Computed values

MgPbSnSe<sub>3</sub> (P3m1), neutral lead-on-selenium antisite (next to 3 Mg and 3 Sn), 54-site supercell / r²SCAN / average outward relaxation of the first-neighbor shell around the defect 0.072 Å / largest displacement of a host atom 0.223 Å
Ga<sub>3</sub>Al<sub>4</sub>P<sub>3</sub>Sb<sub>4</sub> (Cm), neutral missing gallium atom (next to 2 P and 2 Sb), 42-site supercell / GGA-PBEsol / average outward relaxation of the first-neighbor shell around the defect -0.260 Å / largest displacement of a host atom 0.662 Å
Ir<sub>2</sub>Cu<sub>3</sub>Al<sub>3</sub> (P3m1), neutral missing iridium atom (next to 6 Al and 5 Cu), 32-site supercell / r²SCAN / average outward relaxation of the first-neighbor shell around the defect 0.041 Å / largest displacement of a host atom 0.330 Å
LaVO<sub>3</sub> (R-3c), neutral lanthanum-on-vanadium antisite, 30-site supercell / r²SCAN (remark: not the ground state) / average outward relaxation of the first-neighbor shell around the defect 0.258 Å / largest displacement of a host atom 0.345 Å
Ta3Ir5 (Cmmm), neutral Ir vacancy (site 2 of 3), 32-atom cell / r²SCAN / average outward relaxation of the first-neighbor shell around the defect -0.026 Å / largest displacement of a host atom 0.099 Å
CaPd<sub>4</sub>Al<sub>6</sub> (P-6m2), neutral missing aluminum atom (12-fold site), 33-site supercell / r²SCAN / average outward relaxation of the first-neighbor shell around the defect -0.012 Å / largest displacement of a host atom 0.077 Å
Zr<sub>12</sub>In<sub>3</sub>Ga (P4/mmm), neutral zirconium-on-indium antisite (site 1 of 2), 32-site supercell / r²SCAN / average outward relaxation of the first-neighbor shell around the defect 0.000 Å / largest displacement of a host atom 0.044 Å
CaSn2S4 (Ama2), neutral Sn-on-S antisite (4-fold site), 28-atom cell / HSE / average outward relaxation of the first-neighbor shell around the defect 0.401 Å / largest displacement of a host atom 1.259 Å
LiSr<sub>2</sub>RuO<sub>6</sub> (Fm-3m), neutral lithium-on-ruthenium antisite, 40-site supercell / r²SCAN / average outward relaxation of the first-neighbor shell around the defect 0.099 Å / largest displacement of a host atom 0.211 Å
YSc4 (I4/mmm), neutral Y-on-Sc antisite (next to 12 Sc), 25-atom cell / r²SCAN / average outward relaxation of the first-neighbor shell around the defect 0.042 Å / largest displacement of a host atom 0.048 Å
TaMoCuAl<sub>8</sub> (Cm), neutral missing aluminum atom (next to 8 Al, 2 Cu and 2 Ta), 33-site supercell / r²SCAN / average outward relaxation of the first-neighbor shell around the defect -0.035 Å / largest displacement of a host atom 0.559 Å
Ba<sub>3</sub>ScHf<sub>2</sub>O<sub>9</sub> (P-3m1), neutral missing barium atom (site 1 of 2), 30-site supercell / r²SCAN / average outward relaxation of the first-neighbor shell around the defect 0.048 Å / largest displacement of a host atom 0.096 Å